Simulation summary

| Formula | Theory | Remark | Result |
|---|---|---|---|
| amorphous Sb24Ge20Se30Te26 | r²SCAN with HSE06's shift | a learned potential made the glass; this method failed a lab check: Tauc gap, between like materials | computed E_Tauc 0.780 eV |
| FeCoZr glass (atomic ratio Fe:Co:Zr = 54:34:12) | r2SCAN | a learned potential made the glass; some cells are partly ordered | mass per unit volume 7.88 g/cc |
| amorphous Hf11.4Ta10.4Si9.8O68.4 | r²SCAN+rVV10 | a learned potential made the glass | density (d) 6.420 g/cc; Young's modulus 91.815 GPa; average number of nearest neighbors per cation 5.299; average bond length 1.933 Å; formation energy per atom (E_form) -3.217 eV/atom |
| amorphous Ti27.1Si5.1Ba1.7O66.1 | r²SCAN+rVV10 | a learned potential made the glass | density (d) 3.813 g/cc; Young's modulus 107.126 GPa; average number of nearest neighbors per cation 5.535; average bond length 1.981 Å; formation energy per atom (E_form) -3.253 eV/atom |
| ZrW glass (atomic ratio Zr:W = 73:27) | r2SCAN | a learned potential made the glass | constant-volume specific heat (harmonic approximation, 500 K) 0.212 kJ/(kg K); constant-volume specific heat (harmonic approximation, 600 K) 0.213 kJ/(kg K) |
| amorphous SiTe (atomic ratio Si:Te = 44:56) | r²SCAN+rVV10 | a learned potential made the glass | constant-volume specific heat (harmonic approximation, 500 K) 0.286 kJ/(kg K); constant-volume specific heat (harmonic approximation, 600 K) 0.290 kJ/(kg K) |
| amorphous GeSbTe (atomic ratio Ge:Sb:Te = 17:8:75) | r²SCAN+rVV10 | a learned potential made the glass | constant-volume specific heat (harmonic approximation, 500 K) 0.210 kJ/(kg K); constant-volume specific heat (harmonic approximation, 600 K) 0.210 kJ/(kg K) |
| amorphous Hf30.5Al1.7La1.7O66.1 | r²SCAN+rVV10 | a learned potential made the glass | average Born dynamical charge of aluminum 3.02 e; average Born dynamical charge of hafnium 4.97 e; average Born dynamical charge of lanthanum 4.32 e; average Born dynamical charge of oxygen -2.48 e |
| amorphous Ge13.9Nb10.1Si7.6O68.4 | r²SCAN+rVV10 | a learned potential made the glass; the cells have voids | average Born dynamical charge of germanium 3.54 e; average Born dynamical charge of niobium 5.28 e; average Born dynamical charge of oxygen -1.91 e; average Born dynamical charge of silicon 3.61 e |
| amorphous GeTeSe (atomic ratio Ge:Te:Se = 40:36:24) | r²SCAN+rVV10 | a learned potential made the glass | constant-volume specific heat (harmonic approximation, 500 K) 0.262 kJ/(kg K); constant-volume specific heat (harmonic approximation, 600 K) 0.263 kJ/(kg K) |
| amorphous SiNO (atomic ratio Si:N:O = 52:38:10, density 2.454 g/cm³) | r²SCAN+rVV10 | a learned potential made the glass; this method failed its lab check; its conductivities tend to be low | vibrational thermal conductivity at 100 K in the Allen–Feldman model 0.396 W/mK; vibrational thermal conductivity at 150 K in the Allen–Feldman model 0.592 W/mK; vibrational thermal conductivity at 200 K in the Allen–Feldman model 0.729 W/mK; vibrational thermal conductivity at 250 K in the Allen–Feldman model 0.824 W/mK; vibrational thermal conductivity at 400 K in the Allen–Feldman model 0.978 W/mK; vibrational thermal conductivity at 500 K in the Allen–Feldman model 1.03 W/mK |
| amorphous Zn74Si14In12 oxide | r²SCAN+rVV10 | a learned potential made the glass | electronic dielectric constant 3.81; total static dielectric constant 11.4 |